First-principles data

Within r²SCAN, Sc2Fe2Si2C (C2/m, no. 12) is found to have a volume dependence of the magnetic moment, ∂ln m/∂ln V of 12.3 and a bulk modulus B of 150 GPa.